r2SCAN+rVV10 gives TlGaO2 [Ima2] a net magnetization of 0.00 μB/atom.
Boltzmann equation in PET-MAD, on a structure that the potential relaxed and DFT didn't predicts that AgCu3O2 [#72] (temperature: 300) has a mean lattice thermal conductivity κL at room temperature (BTE, machine learning potential) of 1.69 W/(m·K), a MLIP-BTE lattice thermal conductivity κL in the best-conducting direction at room temperature of 1.80 W/(m·K), a smallest eigenvalue of κ_lat (ML potential, phonon BTE, T = 300 K) of 1.60 W/(m·K), a ratio of maximum to minimum directional lattice thermal conductivity at room temperature from the Boltzmann transport equation with a machine learning interatomic potential of 1.12, an average isotopically pure lattice thermal conductivity at room temperature (BTE, machine-learning potential) of 1.70 W/(m·K) and a mean ratio of phonon linewidth to phonon frequency at room temperature from the Boltzmann equation with MLIP force constants of 6.77 %.
r2SCAN predicts that trirutile MgTa2O6 has a static relative permittivity of 31.3. In experiments on it, the static permittivity is 30.3 (ceramic, microwave frequency).
a learned potential, quasi-harmonic to first order, on a structure that the potential relaxed and DFT didn't gives Mg3NbNi8Ga3Ge [Pm-3m] a thermal expansion coefficient along the c axis at room temperature from a machine-learned potential of 15.2 ppm/°C.
r2SCAN gives TiMo2C3 [P-6m2] a ΔEf of -0.48 eV per atom.
r2SCAN gives BiHf4S3 [#187] a mean atomic volume of 18.8 Å³ per atom.
r2SCAN predicts that CaBiTiNbO6 [#146] has a middle principal plasma frequency normalised by the highest of 0.94, an integrated solar absorptance A_sol of an optically flat surface of 67 %, a light transmittance τv of a layer of thickness 10 nm under daylight illumination of 71 %, a LSPR quality factor −ε′/ε″ (λ = 633 nm) of 0.00, a reflectivity R(λ = 633 nm) of 19 % and a polarization-dependent reflectance difference (633 nm) of 20 points.
HSE06 predicts that BiScTe3 [Pnma] has a calculated Eg of 1.22 eV.
r2SCAN+U predicts that V2Mo2O11 [#5] has a D_calc of 3.59 g/cc.
r2SCAN+rVV10 gives Rb2CdSnTe4 [#121] a mean atomic volume of 35.9 Å³ per atom.
PBEsol gives Ti2BS [#166] a bulk modulus of 161 GPa.
r2SCAN gives the (001) surface of CaCu4Cd2 [I4/mmm] a surface energy of 0.99 J m-2.